Computed values

formula	space group	case	functional	remark	result
Al2 C1 Ta3	P4132	-	HSE06	-	E_f -0.6 eV/atom
Co3 Fe1 Si4 Y2	P-4m2	neutral point defect v_{Si} (next to 2 Co, 2 Fe and 1 Si), 40-atom supercell, referenced to the pure elements	r²SCAN	doubtful	E_f 3.2 eV
Ag3 Hf1 Na1 S4	P-43m	point defect Hg_{Na}, 1 of 4 replaced	HSE06	doubtful: it includes the strain energy of another functional's geometry	ΔE_sub 3.2 eV
Au1 Bi1	Fm-3m	(110) face, slab thickness = 10.3 Å	HSE06	-	theoretical VBM–CBM gap 0.0 eV